Simulation summary

Formula & Symmetry & System & Functional & Remark & Smallest-magnitude principal value of the ⁹¹Zr hyperfine tensor [MHz] & Intermediate-magnitude principal value of the ⁹¹Zr hyperfine tensor [MHz] & ⁹¹Zr hyperfine interaction tensor eigenvalue of greatest magnitude [MHz] \\
\hline
monoclinic zirconium oxide & P2$_{1}$/c & Cl-for-O substitution, charge +2, spin 1/2, on the O site with 3 Zr at a mean 2.09 Å, about C1 symmetry, nucleus: Zr with 7 O at 2.06 to 2.30 Å and 1 Cl at 2.95 Å, 2.19 Å from the atom with the most spin & HSE06 hybrid DFT & this charge is never the stable one; the isotropic part is numerically unsure by about 3 MHz; the isotropic part lacks core polarization & 6.80 & 7.37 & 8.17 \\